DFT results

| crystal | space group | system | theory | remark | result |
|---|---|---|---|---|---|
| 4H-SiC | - | beryllium incorporated on the silicon sublattice complexed with gallium incorporated on the silicon sublattice, 4H polytype, charge 0, spin 1/2, on the hexagonal site of Si and the hexagonal site of Si, about C1 symmetry, nucleus: Si with 4 C at 1.85 to 1.91 Å, 1.87 Å from the atom with the most spin | DD-PBE0 on HSE06 geometries | not fully relaxed; probably depends on the cell's size | spin density integrated over the atom's Voronoi cell 0.004 electrons |
| clean anatase TiO₂(101) | - | O atom (bonded to C, and to Ti of the surface) of intact adsorbed acetic acid, surface coverage 0.86 nm⁻² | PBEsol ΔSCF on r2SCAN+rVV10 geometries | - | O 1s BE (vs. E_vac of the adsorbate-free surface, one-point calibration to experiment) 537.91 eV; O 1s BE shift from the substrate signal 2.24 eV |
| the reaction RuCl* + H* → Ru* + HCl* on Al/Ru-terminated RuAl(110) | - | - | harmonic transition-state theory on rev-vdW-DF2 | this method missed its lab check on barriers; the path's real top is probably higher; probably too high; only an estimate, as no saddle converged | lg(kf/s⁻¹) at 200 °C, site-normalised, unit coverages -11.0; lg(kf/s⁻¹) at 300 °C, site-normalised, unit coverages -6.5; lg(kf/s⁻¹) at 400 °C, site-normalised, unit coverages -3.3; common logarithm of the rate constant of the back reaction in s⁻¹ per site, at 300 °C and unit coverages 9.8 |
| theta-Al₂O₃ | - | gallium incorporated on the aluminum sublattice complexed with magnesium incorporated on the aluminum sublattice, charge +1, spin 1, on the Al site with 4 O at a mean 1.77 Å and the Al site with 6 O at a mean 1.93 Å, about C1 symmetry, nucleus: Al with 4 O at 1.73 to 1.83 Å, 1.83 Å from the atom with the most spin | DD-PBE0 on HSE06 geometries | - | ²⁷Al quadrupolar coupling constant 10.5 MHz; spin density integrated over the atom's Voronoi cell -0.003 electrons |
| Pt2Al3 | P-3m1 | - | RPBE on rescaled r2SCAN geometries | not checked against measurements | bulk Sharvin conductance per unit area in the [11̄00] direction at 300 K 0.476 ×10¹⁵ S/m² |
| Al2O3 on As-terminated In0.5Ga0.5As(001) | - | Ga atom (bonded to 1 O at 1.81 Å and 3 As at 2.55 to 2.65 Å; bonded to the added O; 2.0 Å into the In0.5Ga0.5As from the interface) at an As dangling bond (backed by one Al, one Ga and one In) with O in place of the As (charge 0; 0.7 Å into the In0.5Ga0.5As from the interface) in a stack | PBEsol ΔSCF on HSE06 geometries | atoms' shifts narrowly missed their lab check; one small model of the interface; the alloy is an ordered stand-in | Ga 2p binding energy shift referenced to the average in the interior of defect-free In₀.₅Ga₀.₅As 0.23 eV; initial-state part of ΔEB(Ga 2p) w.r.t. the mean EB of interior sites in In₀.₅Ga₀.₅As with the defect absent -0.11 eV; Ga 2p final-state shift vs. the average peak position in the interior of the pristine In₀.₅Ga₀.₅As 0.34 eV |
| aqueous reaction of water with the SiO₂ model cluster Si(OH)₂F-OSiH₃ that breaks the Si–O bond | - | associative mechanism, in pure water, 4 extra water molecules treated explicitly | r2SCAN-D4/SMD//B3LYP-D4 | this method missed its lab check | fourth transition-state free energy with respect to infinitely separated reactants (silicon–oxygen bond cleavage, 25 °C) 49.1 kJ mol⁻¹; ΔGPC relative to isolated reactants (T = 25 °C) 16.8 kJ mol⁻¹ |
| beta-Ga2O3 | C2/m | C on O's site, charge -1, spin 1/2, on the O site with 3 Ga at a mean 1.87 Å, about Cs symmetry, nucleus: Ga with 4 O at 1.84 to 1.85 Å, 3.36 Å from the atom with the most spin, mean of 2 alike | HSE06 | the isotropic part lacks core polarization | A_iso(⁶⁹Ga) -6.59 MHz; Ga-69 dipolar hyperfine constant A_dip (A∥ = A_iso + 2A_dip) 0.24 MHz |
| amorphous Hf2Si2O5N2 | - | reaction Si-N + HBr → Si-Br + H-N of one molecule with one Si-N bond, at one 1.75 Å bond picked for a low transition state and as typical, with the attacked Si bonded to 2 O and 2 N, and the leaving N to 3 Si at angles of 110° and 120° to the bond | r2SCAN on r2SCAN+rVV10 geometries | barely checked against measurements; a learned potential made the glass; other bonds change too; probably about 0.2 eV too low, to judge by coupled cluster on molecules; the search is unsure in glasses with a metal; includes the molecule's move from another atom, where it may react more easily; the attacked bond doesn't fully break; a higher saddle may lie on the way | transition-state energy above the molecule's lowest state beside the bond 0.41 eV |
| a-In-Ga-O (In:Ga = 1:1) containing an H_i defect | - | simulation cell of 180 atoms, sample ID 8 | DD-PBE0 + transition-state theory with r2SCAN prefactors | a learned potential made the glass; the activation energy is too high, to judge by measurements | log10 D (cm²/s) at 100 °C, q = +1 -21.3 |
| the gas-phase oxidative addition CuI + CH3CH2I → Cu(C2H5)I2 | - | - | transition-state theory with Eckart tunneling on PBE0-D3(BJ)//ωB97X-D3(BJ) | the same calculation in ωB97M-V missed its lab check on rates; needs a change of spin, so may be far slower; may be far slower at low pressure; a path in another spin may be far faster; backside and radical paths weren't searched | log10 of the high-pressure-limit rate constant (cm³ molecule⁻¹ s⁻¹) for the triplet pathway at 100 °C -35.2; log10 of the high-pressure-limit rate constant (cm³ molecule⁻¹ s⁻¹) for the triplet pathway at 200 °C -30.5; log10 of the high-pressure-limit rate constant (cm³ molecule⁻¹ s⁻¹) for the triplet pathway at 300 °C -27.4; log10 of the high-pressure-limit rate constant (cm³ molecule⁻¹ s⁻¹) for the triplet pathway at 400 °C -25.3 |
| C | Fd-3m | Mg on C's site next to a vacancy of C, charge -1, spin 3/2, about C2h symmetry, nucleus: C with 3 C at 1.50 to 1.51 Å and 1 Mg at 2.06 Å, 2.77 Å from the atom with the most spin, mean of 2 alike | r2SCAN on HSE06 geometries | the ground state is unsure | spin density integrated over the atom's Voronoi cell 0.236 electrons |
| pristine Rh(111) | - | ordered monolayer of the thiol C7H8S (R-SH → RS* + ½ H2, R = benzyl) | rev-vdW-DF2 | this kind of calculation missed its lab check | surface coverage that minimizes the energy per molecule (out of 3.22, 4.02 and 4.6) 3.22 molecules/nm² |
| Si(111), with one OH on each top Si atom | - | etch step (*Si)3Si(OH) + HBr(g) → (*Si)2SiBr(OH) + *SiH (HBr breaking the Si-Si back bond), 1.15 nm² cell | rev-vdW-DF2//r2SCAN+rVV10 | not checked against measurements | ΔE (separated reactants → product) -0.39 eV |
| a-Si₄O₅N₂ | - | reaction Si-N + H2 → Si-H + H-N of one molecule with one Si-N bond, arithmetic mean across 3 typical bonds | PBE0-D3(BJ) on r2SCAN+rVV10 geometries | barely checked against measurements; a learned potential made the glass; probably about 0.2 eV too low, to judge by coupled cluster on molecules; at some sites the attacked bond doesn't fully break; at some sites a higher saddle may lie on the way | saddle-point energy (isolated molecule + pristine glass taken as zero) 2.55 eV; transition-state energy above the molecule's lowest state beside the bond 2.63 eV |
| ordered Hf₀.₅Zr₀.₅O₂ | No. 7 | aluminum incorporated on the zirconium sublattice complexed with fluorine incorporated on the oxygen sublattice, polar orthorhombic, layer-by-layer Hf/Zr ordering on (001), defect charge -2, O site (nearest neighbors: 2 Zr at 2.04–2.16 Å, 1 Hf at 2.13 Å) | r2SCAN | - | Bader charge of one O atom 3.1 Å from the defect center -1.31 e; Bader charge of one Hf atom 3.2 Å from the defect center 2.65 e; Bader charge of one O atom 3.3 Å from the defect center -1.34 e; Bader charge of one O atom 3.4 Å from the defect center -1.36 e; Bader charge of one Hf atom 3.5 Å from the defect center 2.42 e; Bader charge of one Hf atom 3.6 Å from the defect center 2.64 e |